DFT results

Task: estimate the r²SCAN result for AgCuF6 (R-3).
Answer: gravimetric heat capacity at constant volume (298 K) 0.588 J/g·K